Ga on Al's site next to a vacancy of Al in wurtzite AlN [P63mc] (charge 0, spin 3/2, about Cs symmetry) was studied in PBEsol on HSE06 geometries, where its net unpaired spin on all aluminum atoms combined equals 0.06 electrons, its net unpaired spin on all gallium atoms combined equals 0.00 electrons and its net unpaired spin on all nitrogen atoms combined equals 2.94 electrons.